compound, case, functional, remark, log10 of an upper bound on the high-pressure rate constant in s⁻¹ (200 °C), log10 of an upper bound on the high-pressure rate constant in s⁻¹ (300 °C), log10 of an upper bound on the high-pressure rate constant in s⁻¹ (400 °C)
gas-phase reaction MgCl(NiPr2) → MgCl + NiPr2, -, a collision-limit estimate on ωB97M(2)//PBE0-D3(BJ), not checked against measurements, -13.8, -8.1, -4.2
the gas-phase reaction Pb(OEt)4 → Pb(OEt)3 + OEt, -, a collision-limit estimate on r2SCAN-D4//PBE0-D3(BJ), not checked against measurements, 4.4, 7.3, 9.4
gas-phase reaction Mg(NiPr2)2 → Mg(NiPr2) + NiPr2, -, a collision-limit estimate on PBE0-D3(BJ), not checked against measurements, -11.7, -6.0, -2.1
the gas-phase reaction SnH3Et → SnH2Et + H, -, a collision-limit estimate on CCSD(T)//PBE0-D3(BJ), not checked against measurements, -18.5, -12.4, -8.0
the gas-phase reaction [Y(NEt2)3]2 → 2 Y(NEt2)3, -, a collision-limit estimate on ωB97M(2)//PBE0-D3(BJ), not checked against measurements, -4.0, 0.2, 3.2
gas-phase reaction GeCl3(OtBu) → GeCl2(OtBu) + Cl, -, a collision-limit estimate on PBE0-D3(BJ), not checked against measurements, -23.5, -16.4, -11.4
gas-phase reaction Ca(triaz)2 → Ca(triaz) + triaz, "triaz: 1,3-diisopropyltriazenido", a collision-limit estimate on r2SCAN-D4//PBE0-D3(BJ), not checked against measurements, -23.1, -15.5, -10.1
gas-phase reaction Li(allyl) → Li + allyl, -, a collision-limit estimate on CCSD(T)//PBE0-D3(BJ), not checked against measurements; the program warned about an electronic state, -6.9, -2.9, 0.0
the gas-phase reaction AlCl3(NCMe) → AlCl3 + MeCN, NCMe: acetonitrile, a collision-limit estimate on CCSD(T)//PBE0-D3(BJ), not checked against measurements, 4.6, 6.9, 8.5
gas-phase reaction WF2(OH)4 → WF2(OH)3 + OH, -, a collision-limit estimate on ωB97M(2)//PBE0-D3(BJ), not checked against measurements, -20.8, -14.0, -9.3
the gas-phase reaction Sr(nacnac)2 → Sr(nacnac) + nacnac, "nacnac: N,N'-dimethyl-2,4-pentanediiminato", a collision-limit estimate on ωB97M-V//PBE0-D3(BJ), not checked against measurements, -23.1, -15.5, -10.1
gas-phase reaction PtCp2 → PtCp + Cp, -, a collision-limit estimate on ωB97M-V//PBE0-D3(BJ), not checked against measurements, -16.2, -9.7, -5.2
the gas-phase reaction SiCl3(NHiPr) → SiCl3 + NHiPr, -, a collision-limit estimate on ωB97M-V//PBE0-D3(BJ), not checked against measurements, -29.2, -20.6, -14.5
gas-phase reaction B(NiPr2)3 → B(NiPr2)2 + NiPr2, -, a collision-limit estimate on ωB97M-V//PBE0-D3(BJ), not checked against measurements, -21.8, -14.0, -8.6
gas-phase reaction SnH3(OiPr) → SnH2(OiPr) + H, -, a collision-limit estimate on r2SCAN-D4//PBE0-D3(BJ), not checked against measurements, -15.7, -10.0, -6.0
gas-phase reaction ZrCpMe3 → ZrCpMe2 + Me, -, a collision-limit estimate on CCSD(T)//PBE0-D3(BJ), not checked against measurements, -15.2, -9.4, -5.4
the gas-phase reaction InMe2(OH) → InMe2 + OH, -, a collision-limit estimate on CCSD(T)//PBE0-D3(BJ), not checked against measurements, -25.5, -17.9, -12.6
gas-phase reaction SiCl3(OMe) → SiCl2(OMe) + Cl, -, a collision-limit estimate on PBE0-D3(BJ), not checked against measurements, -32.9, -24.1, -17.9
gas-phase reaction Mo(NMe2)4 → Mo(NMe2)3 + NMe2, -, a collision-limit estimate on ωB97M(2)//PBE0-D3(BJ), not checked against measurements, -13.7, -7.7, -3.5
gas-phase reaction BCl2(O2CH) → BCl2 + O2CH, -, a collision-limit estimate on r2SCAN-D4//PBE0-D3(BJ), not checked against measurements, -34.8, -25.5, -18.9
the gas-phase reaction CrF3 → CrF2 + F, -, a collision-limit estimate on CCSD(T)//PBE0-D3(BJ), not checked against measurements, -32.4, -23.8, -17.7
gas-phase reaction ScCl3(PH3) → ScCl3 + PH3, -, a collision-limit estimate on ωB97M(2)//PBE0-D3(BJ), not checked against measurements, 6.9, 8.7, 9.9
the gas-phase reaction In(allyl) → In + allyl, -, a collision-limit estimate on CCSD(T)//PBE0-D3(BJ), not checked against measurements; spin-orbit coupling is treated only roughly; the program warned about an electronic state, -4.6, -1.0, 1.5
gas-phase reaction TaCl4(NHtBu) → TaCl4 + NHtBu, -, a collision-limit estimate on PBE0-D3(BJ), not checked against measurements, -15.4, -9.3, -5.0